Relaxed structures from a DFT study of an adlayer of N(CH3)3 on Al/Cu-terminated η2-CuAl(001) (axes b < c < a)

They can include metastable forms and reference structures, such as a clean host or a free molecule. Learned potentials proposed many of the starting structures, and made any amorphous part.

A slab (Al60C12Cu55H36N4), relaxed in rev-vdW-DF2 with the first 80 atoms held:
167
Lattice="11.861 0 0 -5.7262 10.3872 0 0 0 30" pbc="T T F"
Al 3.222 1.439 6
Cu 5.719 1.651 6.026
Al -0.295 3.516 6
Cu 2.202 3.728 6.026
Al 8.048 5.594 6
Cu -1.315 5.806 6.026
Al 4.531 7.671 6
Cu 7.028 7.883 6.026
Al 1.013 9.749 6
Cu 3.511 9.961 6.026
Al 8.217 1.863 6.053
Al 4.699 3.94 6.053
Al 1.182 6.018 6.053
Al -2.335 8.095 6.053
Al 6.008 10.173 6.053
Cu 1.074 1.818 7.314
Cu 9.417 3.895 7.314
Cu 5.9 5.973 7.314
Cu 2.382 8.05 7.314
Cu -1.135 10.128 7.314
Cu 10.333 1.429 7.399
Cu 6.815 3.507 7.399
Cu 3.298 5.584 7.399
Cu -0.219 7.662 7.399
Cu -3.737 9.739 7.399
Al 5.745 1.694 8.638
Al 2.228 3.772 8.638
Al -1.29 5.849 8.638
Al 7.054 7.926 8.638
Al 3.536 10.004 8.638
Al 2.954 0.985 8.86
Al -0.563 3.063 8.86
Al 7.78 5.14 8.86
Al 4.263 7.217 8.86
Al 0.745 9.295 8.86
Al 0.163 0.276 9.083
Al 8.507 2.353 9.083
Al 4.989 4.431 9.083
Al 1.472 6.508 9.083
Al -2.046 8.586 9.083
Cu 7.436 0.541 10.321
Cu 3.919 2.618 10.321
Cu 0.401 4.696 10.321
Cu -3.116 6.773 10.321
Cu 5.227 8.851 10.321
Cu 4.834 0.152 10.406
Cu 1.317 2.229 10.406
Cu -2.201 4.307 10.406
Cu 6.143 6.384 10.406
Cu 2.625 8.462 10.406
Al 9.552 0.107 11.668
Cu 0.189 0.319 11.694
Al 2.686 0.531 11.72
Al 6.035 2.185 11.668
Cu 8.532 2.397 11.694
Al -0.832 2.608 11.72
Al 2.517 4.262 11.668
Cu 5.015 4.474 11.694
Al 7.512 4.686 11.72
Al -1 6.34 11.668
Cu 1.497 6.551 11.694
Al 3.995 6.763 11.72
Al -4.518 8.417 11.668
Cu -2.02 8.629 11.694
Al 0.477 8.841 11.72
Cu 7.404 0.486 12.982
Cu 3.886 2.564 12.982
Cu 0.369 4.641 12.982
Cu -3.148 6.718 12.982
Cu 5.195 8.796 12.982
Cu 4.802 0.097 13.067
Cu 1.284 2.175 13.067
Cu -2.233 4.252 13.067
Cu 6.111 6.33 13.067
Cu 2.593 8.407 13.067
Al 0.214 0.362 14.305
Al 8.557 2.44 14.305
Al 5.04 4.517 14.305
Al 1.523 6.595 14.305
Al -1.995 8.672 14.305
Al 5.797 1.781 14.531
Al 2.28 3.862 14.53
Al 7.098 8.002 14.518
Al -1.265 5.893 14.568
Al 3.563 10.046 14.569
Al 7.785 5.197 14.743
Al 4.31 7.249 14.746
Al 2.99 1.046 14.759
Al -0.505 3.097 14.756
Al 0.749 9.36 14.754
Cu 10.243 1.296 16.086
Cu 6.704 3.407 16.108
Cu 3.263 5.438 16.115
Cu -0.292 7.518 16.085
Cu -3.82 9.601 16.066
Cu 7.728 0.996 16.2
Cu 4.191 3.082 16.208
Cu 0.658 5.171 16.202
Cu -2.833 7.209 16.187
Cu 5.472 9.308 16.192
Al 0.606 1.037 17.043
Al 8.979 3.189 17.005
Al 1.973 7.323 17.013
Al -1.592 9.344 17.036
Cu 7.877 5.321 17.246
Al 6.797 7.491 17.228
Cu 3.052 1.15 17.266
Al 5.525 1.298 17.262
Cu -0.465 3.253 17.265
Al 1.982 3.385 17.259
Cu 4.373 7.388 17.252
Cu 0.864 9.474 17.262
Al 5.371 5.072 17.478
Al -1.475 5.556 17.511
Al 3.367 9.702 17.513
H 9.288 1.882 19.459
H 0.676 6.947 19.465
H -1.378 8.088 19.533
H 11.259 0.616 19.558
H 7.681 1.109 19.63
N -1.194 5.988 19.643
N 3.595 10.169 19.648
H 5.443 2.626 19.663
H 6.96 3.584 19.689
H 3.356 3.665 19.665
N 5.188 4.723 19.67
H 0.749 5.168 19.666
H 3.212 5.455 19.706
H -2.924 7.207 19.7
H 5.488 9.225 19.729
H 2.718 0.264 19.913
C 8.724 1.093 19.979
C 0.239 6.085 19.993
C -1.876 7.242 20.031
C 5.935 3.516 20.081
H -1.271 3.93 20.108
C 3.775 4.591 20.087
H 9.01 4.763 20.111
H 6.823 6.003 20.062
H 5.235 6.8 20.054
H 3.283 8.132 20.123
H 1.809 9.137 20.094
C 5.017 10.165 20.052
H 5.058 0.01 20.377
C -1.791 4.857 20.39
C 5.772 5.892 20.363
C 2.868 9.115 20.391
C 2.542 0.559 20.96
H 1.708 1.278 20.968
H 8.765 1.266 21.072
H 0.356 6.222 21.085
H -1.823 7.382 21.127
H 5.103 10.281 21.149
H 5.945 3.43 21.184
H 3.704 4.543 21.19
C 4.883 0.298 21.426
N 3.736 1.184 21.507
H -1.697 5.032 21.478
H 5.698 5.756 21.459
H 2.963 9.286 21.48
H -3.494 10.041 21.541
H 5.783 0.815 21.799
H -0.977 9.755 22.031
C 3.518 1.656 22.861
H 2.679 2.368 22.878
H 4.419 2.172 23.229
H 3.282 0.829 23.573

A slab (Al60C12Cu55H36N4), relaxed in rev-vdW-DF2 with the first 80 atoms held:
167
Lattice="11.861 0 0 -5.7262 10.3872 0 0 0 30" pbc="T T F"
Al 3.222 1.439 6
Cu 5.719 1.651 6.026
Al -0.295 3.516 6
Cu 2.202 3.728 6.026
Al 8.048 5.594 6
Cu -1.315 5.806 6.026
Al 4.531 7.671 6
Cu 7.028 7.883 6.026
Al 1.013 9.749 6
Cu 3.511 9.961 6.026
Al 8.217 1.863 6.053
Al 4.699 3.94 6.053
Al 1.182 6.018 6.053
Al -2.335 8.095 6.053
Al 6.008 10.173 6.053
Cu 1.074 1.818 7.314
Cu 9.417 3.895 7.314
Cu 5.9 5.973 7.314
Cu 2.382 8.05 7.314
Cu -1.135 10.128 7.314
Cu 10.333 1.429 7.399
Cu 6.815 3.507 7.399
Cu 3.298 5.584 7.399
Cu -0.219 7.662 7.399
Cu -3.737 9.739 7.399
Al 5.745 1.694 8.638
Al 2.228 3.772 8.638
Al -1.29 5.849 8.638
Al 7.054 7.926 8.638
Al 3.536 10.004 8.638
Al 2.954 0.985 8.86
Al -0.563 3.063 8.86
Al 7.78 5.14 8.86
Al 4.263 7.217 8.86
Al 0.745 9.295 8.86
Al 0.163 0.276 9.083
Al 8.507 2.353 9.083
Al 4.989 4.431 9.083
Al 1.472 6.508 9.083
Al -2.046 8.586 9.083
Cu 7.436 0.541 10.321
Cu 3.919 2.618 10.321
Cu 0.401 4.696 10.321
Cu -3.116 6.773 10.321
Cu 5.227 8.851 10.321
Cu 4.834 0.152 10.406
Cu 1.317 2.229 10.406
Cu -2.201 4.307 10.406
Cu 6.143 6.384 10.406
Cu 2.625 8.462 10.406
Al 9.552 0.107 11.668
Cu 0.189 0.319 11.694
Al 2.686 0.531 11.72
Al 6.035 2.185 11.668
Cu 8.532 2.397 11.694
Al -0.832 2.608 11.72
Al 2.517 4.262 11.668
Cu 5.015 4.474 11.694
Al 7.512 4.686 11.72
Al -1 6.34 11.668
Cu 1.497 6.551 11.694
Al 3.995 6.763 11.72
Al -4.518 8.417 11.668
Cu -2.02 8.629 11.694
Al 0.477 8.841 11.72
Cu 7.404 0.486 12.982
Cu 3.886 2.564 12.982
Cu 0.369 4.641 12.982
Cu -3.148 6.718 12.982
Cu 5.195 8.796 12.982
Cu 4.802 0.097 13.067
Cu 1.284 2.175 13.067
Cu -2.233 4.252 13.067
Cu 6.111 6.33 13.067
Cu 2.593 8.407 13.067
Al 0.214 0.362 14.305
Al 8.557 2.44 14.305
Al 5.04 4.517 14.305
Al 1.523 6.595 14.305
Al -1.995 8.672 14.305
Al 5.796 1.763 14.531
Al 2.271 3.869 14.507
Al -1.258 5.928 14.525
Al 3.598 10.077 14.517
Al 7.065 7.953 14.587
Al 2.973 1.036 14.723
Al -0.506 3.128 14.808
Al 7.831 5.176 14.761
Al 4.269 7.284 14.767
Al 0.788 9.362 14.791
Cu 10.252 1.297 16.078
Cu 4.177 3.06 16.124
Cu 6.688 3.406 16.101
Cu 3.263 5.43 16.101
Cu -0.282 7.519 16.074
Cu -3.817 9.601 16.057
Cu 7.711 0.978 16.188
Cu 0.642 5.147 16.193
Cu -2.894 7.242 16.202
Cu 5.541 9.265 16.227
Al 8.909 3.118 17.042
Al -1.557 9.371 16.962
Al 0.597 1.025 17.055
Al 1.947 7.221 17.083
Cu 3.054 1.162 17.198
Al 1.974 3.384 17.203
Al 5.538 1.321 17.266
Cu 7.797 5.339 17.273
Al -1.57 5.495 17.27
Cu 4.439 7.332 17.279
Cu 0.883 9.442 17.343
Al 3.354 9.587 17.253
Cu -0.508 3.238 17.373
Al 5.301 4.982 17.501
Al 6.904 7.625 17.607
H -3.472 10.143 19.237
H -2.392 8.735 19.427
H 4.261 2.361 19.562
H 6.001 9.858 19.631
H 6.518 3.007 19.742
H 2.965 3.567 19.678
N 4.922 4.375 19.691
N -4.43 8.325 19.778
C -3.279 9.243 19.837
H 7.007 4.7 19.867
C 3.969 3.304 20.043
H 3.413 5.803 20.035
H 5.05 6.458 20.013
H 9.189 4.184 20.109
H -0.665 5.445 20.126
H 1.178 7.212 20.128
H 9.231 2.409 20.249
N -0.759 3.357 20.234
C 6.252 3.974 20.194
H 0.908 4.628 20.238
H -3.284 6.596 20.153
H -0.448 7.914 20.25
C 4.448 5.608 20.35
H 5.386 8.355 20.333
H 3.099 8.599 20.25
C 6.249 9.029 20.307
H 0.967 2.167 20.379
N 1.13 9.291 20.361
H -0.585 1.299 20.503
H -0.685 10.329 20.52
H 2.933 10.356 20.483
C 9.697 3.343 20.602
C -0.129 4.611 20.605
C 7.768 7.169 20.631
C 0.578 7.98 20.641
H 6.505 0.94 20.674
C -0.054 2.216 20.789
H 6.897 6.523 20.754
C 2.519 9.377 20.771
H -3.076 9.526 20.89
C 0.333 10.356 20.936
H 3.937 3.179 21.144
H 6.243 3.885 21.298
H 6.449 9.417 21.325
H 4.491 5.505 21.452
H -3.765 7.516 21.63
H 9.547 3.421 21.705
H -0.127 4.77 21.709
H 0.562 7.748 21.733
H 0.004 2.257 21.902
H 2.646 9.248 21.873
H 0.269 10.287 22.048

A slab (Al60C12Cu55H36N4), relaxed in rev-vdW-DF2 with the first 80 atoms held:
167
Lattice="11.861 0 0 -5.7262 10.3872 0 0 0 30" pbc="T T F"
Al 3.222 1.439 6
Cu 5.719 1.651 6.026
Al -0.295 3.516 6
Cu 2.202 3.728 6.026
Al 8.048 5.594 6
Cu -1.315 5.806 6.026
Al 4.531 7.671 6
Cu 7.028 7.883 6.026
Al 1.013 9.749 6
Cu 3.511 9.961 6.026
Al 8.217 1.863 6.053
Al 4.699 3.94 6.053
Al 1.182 6.018 6.053
Al -2.335 8.095 6.053
Al 6.008 10.173 6.053
Cu 1.074 1.818 7.314
Cu 9.417 3.895 7.314
Cu 5.9 5.973 7.314
Cu 2.382 8.05 7.314
Cu -1.135 10.128 7.314
Cu 10.333 1.429 7.399
Cu 6.815 3.507 7.399
Cu 3.298 5.584 7.399
Cu -0.219 7.662 7.399
Cu -3.737 9.739 7.399
Al 5.745 1.694 8.638
Al 2.228 3.772 8.638
Al -1.29 5.849 8.638
Al 7.054 7.926 8.638
Al 3.536 10.004 8.638
Al 2.954 0.985 8.86
Al -0.563 3.063 8.86
Al 7.78 5.14 8.86
Al 4.263 7.217 8.86
Al 0.745 9.295 8.86
Al 0.163 0.276 9.083
Al 8.507 2.353 9.083
Al 4.989 4.431 9.083
Al 1.472 6.508 9.083
Al -2.046 8.586 9.083
Cu 7.436 0.541 10.321
Cu 3.919 2.618 10.321
Cu 0.401 4.696 10.321
Cu -3.116 6.773 10.321
Cu 5.227 8.851 10.321
Cu 4.834 0.152 10.406
Cu 1.317 2.229 10.406
Cu -2.201 4.307 10.406
Cu 6.143 6.384 10.406
Cu 2.625 8.462 10.406
Al 9.552 0.107 11.668
Cu 0.189 0.319 11.694
Al 2.686 0.531 11.72
Al 6.035 2.185 11.668
Cu 8.532 2.397 11.694
Al -0.832 2.608 11.72
Al 2.517 4.262 11.668
Cu 5.015 4.474 11.694
Al 7.512 4.686 11.72
Al -1 6.34 11.668
Cu 1.497 6.551 11.694
Al 3.995 6.763 11.72
Al -4.518 8.417 11.668
Cu -2.02 8.629 11.694
Al 0.477 8.841 11.72
Cu 7.404 0.486 12.982
Cu 3.886 2.564 12.982
Cu 0.369 4.641 12.982
Cu -3.148 6.718 12.982
Cu 5.195 8.796 12.982
Cu 4.802 0.097 13.067
Cu 1.284 2.175 13.067
Cu -2.233 4.252 13.067
Cu 6.111 6.33 13.067
Cu 2.593 8.407 13.067
Al 0.214 0.362 14.305
Al 8.557 2.44 14.305
Al 5.04 4.517 14.305
Al 1.523 6.595 14.305
Al -1.995 8.672 14.305
Al 2.281 3.861 14.53
Al -1.239 5.937 14.531
Al 3.58 10.079 14.518
Al 5.771 1.737 14.568
Al 7.078 7.97 14.569
Al 4.268 7.274 14.746
Al 0.793 9.327 14.743
Al 2.956 1.053 14.756
Al -0.527 3.124 14.759
Al 7.836 5.175 14.755
Cu 10.251 1.291 16.066
Cu 6.724 3.374 16.086
Cu 3.186 5.484 16.115
Cu -0.254 7.516 16.108
Cu -3.811 9.596 16.086
Cu 7.681 1 16.188
Cu 4.21 3.073 16.201
Cu 0.675 5.159 16.209
Cu -2.86 7.249 16.201
Cu 5.509 9.286 16.192
Al 0.614 1.032 17.043
Al 8.951 3.117 17.037
Al 5.46 5.264 17.013
Al -1.543 9.403 17.005
Cu 0.856 9.467 17.246
Al 3.278 9.57 17.228
Cu 3.072 1.164 17.264
Cu -0.467 3.228 17.267
Al 2.007 3.37 17.26
Cu 7.879 5.332 17.263
Al -1.532 5.466 17.261
Cu 4.358 7.397 17.253
Al 5.576 1.392 17.512
Al 1.849 7.153 17.479
Al 6.869 7.634 17.513
H 7.741 2.705 19.535
H 5.747 3.948 19.466
H -2.833 9.035 19.461
N 5.816 1.846 19.644
H -2.746 7.254 19.636
N 7.167 8.062 19.648
H -4.885 10.163 19.556
H 7.721 0.926 19.701
H 4.156 3.148 19.666
H 1.6 4.711 19.665
H 3.233 5.458 19.712
H -0.326 6.027 19.662
N 1.63 6.826 19.671
H -0.228 7.819 19.687
H 5.434 9.276 19.724
H -1.069 2.538 19.93
C 7.242 1.859 20.032
C 5.206 3.147 19.994
C -3.258 8.164 19.982
C 6.484 9.311 20.05
H 4.053 0.782 20.108
C 2.202 5.528 20.09
H 7.111 6.001 20.099
H 5.525 6.816 20.122
C 0.211 6.891 20.08
H 3.42 7.88 20.056
H 1.949 8.878 20.062
H -0.179 10.191 20.111
C 5.116 0.776 20.39
H -2.435 4.454 20.39
C 6.585 6.921 20.392
C 2.365 7.906 20.364
H 0.294 2.139 21.001
C -0.739 2.521 20.982
H 7.339 1.973 21.128
H 5.267 3.315 21.086
H -3.128 8.285 21.075
H 6.541 9.442 21.147
H 2.191 5.442 21.193
H 0.129 6.858 21.183
C -2.109 4.438 21.443
H 5.223 0.943 21.478
H 10.474 1.807 21.549
N -0.779 3.864 21.537
H 6.688 7.088 21.481
H 2.28 7.776 21.459
H -2.098 5.474 21.819
H 8.997 3.867 22.038
H 0.752 3.506 22.924
C -0.277 3.895 22.897
H -0.268 4.931 23.271
H -0.895 3.283 23.597

A slab (Al60C12Cu55H36N4), relaxed in rev-vdW-DF2 with the first 80 atoms held:
167
Lattice="11.861 0 0 -5.7262 10.3872 0 0 0 30" pbc="T T F"
Al 3.222 1.439 6
Cu 5.719 1.651 6.026
Al -0.295 3.516 6
Cu 2.202 3.728 6.026
Al 8.048 5.594 6
Cu -1.315 5.806 6.026
Al 4.531 7.671 6
Cu 7.028 7.883 6.026
Al 1.013 9.749 6
Cu 3.511 9.961 6.026
Al 8.217 1.863 6.053
Al 4.699 3.94 6.053
Al 1.182 6.018 6.053
Al -2.335 8.095 6.053
Al 6.008 10.173 6.053
Cu 1.074 1.818 7.314
Cu 9.417 3.895 7.314
Cu 5.9 5.973 7.314
Cu 2.382 8.05 7.314
Cu -1.135 10.128 7.314
Cu 10.333 1.429 7.399
Cu 6.815 3.507 7.399
Cu 3.298 5.584 7.399
Cu -0.219 7.662 7.399
Cu -3.737 9.739 7.399
Al 5.745 1.694 8.638
Al 2.228 3.772 8.638
Al -1.29 5.849 8.638
Al 7.054 7.926 8.638
Al 3.536 10.004 8.638
Al 2.954 0.985 8.86
Al -0.563 3.063 8.86
Al 7.78 5.14 8.86
Al 4.263 7.217 8.86
Al 0.745 9.295 8.86
Al 0.163 0.276 9.083
Al 8.507 2.353 9.083
Al 4.989 4.431 9.083
Al 1.472 6.508 9.083
Al -2.046 8.586 9.083
Cu 7.436 0.541 10.321
Cu 3.919 2.618 10.321
Cu 0.401 4.696 10.321
Cu -3.116 6.773 10.321
Cu 5.227 8.851 10.321
Cu 4.834 0.152 10.406
Cu 1.317 2.229 10.406
Cu -2.201 4.307 10.406
Cu 6.143 6.384 10.406
Cu 2.625 8.462 10.406
Al 9.552 0.107 11.668
Cu 0.189 0.319 11.694
Al 2.686 0.531 11.72
Al 6.035 2.185 11.668
Cu 8.532 2.397 11.694
Al -0.832 2.608 11.72
Al 2.517 4.262 11.668
Cu 5.015 4.474 11.694
Al 7.512 4.686 11.72
Al -1 6.34 11.668
Cu 1.497 6.551 11.694
Al 3.995 6.763 11.72
Al -4.518 8.417 11.668
Cu -2.02 8.629 11.694
Al 0.477 8.841 11.72
Cu 7.404 0.486 12.982
Cu 3.886 2.564 12.982
Cu 0.369 4.641 12.982
Cu -3.148 6.718 12.982
Cu 5.195 8.796 12.982
Cu 4.802 0.097 13.067
Cu 1.284 2.175 13.067
Cu -2.233 4.252 13.067
Cu 6.111 6.33 13.067
Cu 2.593 8.407 13.067
Al 0.214 0.362 14.305
Al 8.557 2.44 14.305
Al 5.04 4.517 14.305
Al 1.523 6.595 14.305
Al -1.995 8.672 14.305
Al 2.272 3.846 14.518
Al 7.106 8.013 14.531
Al 3.589 10.094 14.53
Al 5.77 1.738 14.568
Al -1.263 5.891 14.569
Al 2.959 1.042 14.743
Al -0.516 3.094 14.746
Al 7.784 5.206 14.755
Al 4.298 7.278 14.759
Al 0.803 9.329 14.756
Cu 10.299 1.282 16.115
Cu 6.744 3.362 16.086
Cu 3.216 5.445 16.066
Cu -0.308 7.527 16.086
Cu -3.847 9.639 16.108
Cu 7.694 1.015 16.201
Cu 4.203 3.054 16.188
Cu 0.647 5.152 16.191
Cu -2.823 7.227 16.201
Cu 5.501 9.313 16.208
Al 9.009 3.168 17.013
Al 5.444 5.189 17.037
Al 1.916 7.268 17.044
Al -1.573 9.42 17.005
Cu 3.052 1.165 17.246
Al 1.972 3.336 17.228
Cu -0.452 3.232 17.252
Cu 7.9 5.319 17.263
Cu 4.362 7.381 17.266
Al 6.835 7.53 17.262
Cu 0.845 9.484 17.264
Al 3.291 9.617 17.259
Al 0.545 0.917 17.479
Al 5.562 1.4 17.511
Al -1.456 5.546 17.512
H 7.714 2.789 19.466
H 5.659 3.929 19.534
H -1.254 8.112 19.459
N 5.844 1.829 19.643
N -1.223 6.012 19.647
H 0.715 6.846 19.555
H -2.861 7.34 19.631
N 0.363 0.566 19.67
H 7.787 1.01 19.665
H 10.248 1.296 19.708
H 4.114 3.048 19.702
H 0.67 5.067 19.725
H 6.757 8.856 19.661
H -3.588 9.817 19.688
H 4.668 9.893 19.663
H 4.05 6.507 19.923
C 7.277 1.927 19.993
C 5.163 3.083 20.033
C 0.2 6.008 20.05
C -1.818 7.323 19.979
C 10.812 0.431 20.087
H 4.188 0.604 20.112
H 1.997 1.847 20.063
H 0.408 2.642 20.055
H -1.535 3.976 20.122
H 8.852 4.98 20.096
C -4.614 9.747 20.08
H 0.042 10.159 20.107
C 5.248 0.698 20.389
C 0.946 1.735 20.363
C -1.949 4.958 20.391
H 6.391 6.246 20.373
C 3.879 6.788 20.975
H 3.043 7.505 20.996
H 7.395 2.062 21.085
H 5.216 3.223 21.128
H 0.287 6.122 21.147
H -1.776 7.497 21.072
H 10.741 0.38 21.19
H -4.604 9.66 21.183
C 6.222 6.523 21.427
H 5.343 0.872 21.478
H 0.872 1.598 21.459
H -1.852 5.128 21.48
H 3.572 5.875 21.544
N 5.074 7.407 21.524
H 7.123 7.037 21.8
H 6.092 5.587 22.023
C 4.863 7.862 22.885
H 4.022 8.572 22.915
H 5.764 8.374 23.255
H 4.631 7.025 23.587

A slab (Al60C12Cu55H36N4), relaxed in rev-vdW-DF2 with the first 80 atoms held:
167
Lattice="11.861 0 0 -5.7262 10.3872 0 0 0 30" pbc="T T F"
Al 3.222 1.439 6
Cu 5.719 1.651 6.026
Al -0.295 3.516 6
Cu 2.202 3.728 6.026
Al 8.048 5.594 6
Cu -1.315 5.806 6.026
Al 4.531 7.671 6
Cu 7.028 7.883 6.026
Al 1.013 9.749 6
Cu 3.511 9.961 6.026
Al 8.217 1.863 6.053
Al 4.699 3.94 6.053
Al 1.182 6.018 6.053
Al -2.335 8.095 6.053
Al 6.008 10.173 6.053
Cu 1.074 1.818 7.314
Cu 9.417 3.895 7.314
Cu 5.9 5.973 7.314
Cu 2.382 8.05 7.314
Cu -1.135 10.128 7.314
Cu 10.333 1.429 7.399
Cu 6.815 3.507 7.399
Cu 3.298 5.584 7.399
Cu -0.219 7.662 7.399
Cu -3.737 9.739 7.399
Al 5.745 1.694 8.638
Al 2.228 3.772 8.638
Al -1.29 5.849 8.638
Al 7.054 7.926 8.638
Al 3.536 10.004 8.638
Al 2.954 0.985 8.86
Al -0.563 3.063 8.86
Al 7.78 5.14 8.86
Al 4.263 7.217 8.86
Al 0.745 9.295 8.86
Al 0.163 0.276 9.083
Al 8.507 2.353 9.083
Al 4.989 4.431 9.083
Al 1.472 6.508 9.083
Al -2.046 8.586 9.083
Cu 7.436 0.541 10.321
Cu 3.919 2.618 10.321
Cu 0.401 4.696 10.321
Cu -3.116 6.773 10.321
Cu 5.227 8.851 10.321
Cu 4.834 0.152 10.406
Cu 1.317 2.229 10.406
Cu -2.201 4.307 10.406
Cu 6.143 6.384 10.406
Cu 2.625 8.462 10.406
Al 9.552 0.107 11.668
Cu 0.189 0.319 11.694
Al 2.686 0.531 11.72
Al 6.035 2.185 11.668
Cu 8.532 2.397 11.694
Al -0.832 2.608 11.72
Al 2.517 4.262 11.668
Cu 5.015 4.474 11.694
Al 7.512 4.686 11.72
Al -1 6.34 11.668
Cu 1.497 6.551 11.694
Al 3.995 6.763 11.72
Al -4.518 8.417 11.668
Cu -2.02 8.629 11.694
Al 0.477 8.841 11.72
Cu 7.404 0.486 12.982
Cu 3.886 2.564 12.982
Cu 0.369 4.641 12.982
Cu -3.148 6.718 12.982
Cu 5.195 8.796 12.982
Cu 4.802 0.097 13.067
Cu 1.284 2.175 13.067
Cu -2.233 4.252 13.067
Cu 6.111 6.33 13.067
Cu 2.593 8.407 13.067
Al 0.214 0.362 14.305
Al 8.557 2.44 14.305
Al 5.04 4.517 14.305
Al 1.523 6.595 14.305
Al -1.995 8.672 14.305
Al 5.805 1.786 14.501
Al 2.277 3.849 14.524
Al -1.247 5.929 14.526
Al 7.107 8.024 14.497
Al 3.556 10.04 14.562
Al 4.314 7.245 14.744
Al 0.745 9.354 14.747
Al 2.982 1.035 14.758
Al -0.533 3.111 14.758
Al 7.809 5.189 14.759
Cu 10.242 1.276 16.076
Cu 6.689 3.385 16.106
Cu 3.249 5.43 16.095
Cu -0.331 7.545 16.099
Cu -3.784 9.57 16.104
Cu 7.714 0.96 16.188
Cu 4.182 3.053 16.185
Cu 0.667 5.147 16.181
Cu -2.862 7.214 16.186
Cu 5.459 9.294 16.18
Al 0.606 1 17.042
Al 8.929 3.096 17.037
Al 1.918 7.264 17.07
Al 6.736 7.431 17.143
Al 5.466 1.179 17.152
Cu 4.331 7.373 17.246
Cu 3.038 1.115 17.263
Cu -0.473 3.213 17.262
Al 1.989 3.355 17.25
Cu 7.853 5.277 17.265
Al -1.539 5.439 17.257
Cu 0.848 9.431 17.251
Al 5.333 5.045 17.465
Al -1.676 9.185 17.466
Al 3.346 9.678 17.512
H 11.32 0.512 19.537
H 9.411 1.853 19.518
H 4.974 2.593 19.516
H -3.686 7.721 19.517
H 7.77 1.131 19.648
H 6.646 3.221 19.646
H 3.119 4.061 19.629
N 5.137 4.692 19.643
N -1.908 8.848 19.648
H -3.914 9.494 19.624
N 3.63 10.131 19.641
H -1.531 6.767 19.653
H 5.475 9.114 19.672
H 3.355 5.824 19.753
H -0.078 7.795 19.771
H 3.711 0.539 20.011
C 8.81 1.07 20.003
C 5.615 3.342 20.006
H 7.02 5.573 20.02
C -3.329 8.643 20
C 5.058 10.069 20.02
H 0.039 3.965 20.077
C 3.736 4.849 20.089
H 5.637 6.7 20.075
C -1.12 7.683 20.105
H 3.294 8.102 20.125
H 1.834 9.123 20.104
H -0.373 10.236 20.081
H 1.491 2.087 20.349
C 5.976 5.689 20.346
C -1.425 10.06 20.346
C 2.893 9.09 20.393
H 8.856 1.215 21.099
H 5.578 3.204 21.104
H -3.444 8.559 21.098
H 5.166 10.173 21.115
C -0.192 3.946 21.154
H 3.672 4.767 21.19
H -1.163 7.599 21.207
H -1.227 4.3 21.284
C 1.263 2.055 21.427
H 5.898 5.541 21.44
H -1.527 9.93 21.441
H 3 9.264 21.48
N -0.066 2.591 21.666
H 0.49 4.663 21.677
H 1.311 1.007 21.763
H 2.057 2.624 21.97
C -0.427 2.512 23.068
H -1.457 2.874 23.21
H -0.375 1.468 23.413
H 0.244 3.121 23.72
